Computed values

bare Ru(0001), Si atom (bonded to 3 Ru of the surface) of the adsorbed product of the step SiH2Cl* → SiH2* + Cl* (earlier: SiH2Cl2 dissociates at its bond to Cl), coverage 0.99 per nm² / r2SCAN ΔSCF on r2SCAN+rVV10 geometries (remark: not checked against measurements; two H had left the Si atom beforehand, which the equation doesn't show; the product may have lower forms) / Si 2p3/2 XPS chemical shift vs. Si bonded to 2 H and 2 Cl in SiH$_{2}$Cl$_{2}$ vapor with the adsorbate-free surface's work function added: -5.43 eV / initial-state term of the Si 2p3/2 BE shift against Si with bonds to 2 H and 2 Cl in SiH$_{2}$Cl$_{2}$ vapour, after addition of the work function of the surface without the adsorbate: -1.31 eV / final-state (screening) part of the Si 2p3/2 shift (relative to Si bonded to 2 H and 2 Cl in gaseous SiH2Cl2, after adding the adsorbate-free surface's work function): -4.12 eV
reaction Al(C2H5)2(acac)* → Al(C2H5)(acac)* + C2H5* on Al/Rh-terminated RhAl(110), acac: acetylacetonate / harmonic transition-state theory on RPBE//rev-vdW-DF2 (remark: DFT didn't follow the whole path; the reactant is unbound in this method, so this means little) / log₁₀ of the forward rate constant k$_{f}$ (s⁻¹) at 200 °C: 6.1 / log₁₀ of the forward rate constant k$_{f}$ (s⁻¹) at 300 °C: 7.1 / log₁₀ of the forward rate constant k$_{f}$ (s⁻¹) at 400 °C: 7.8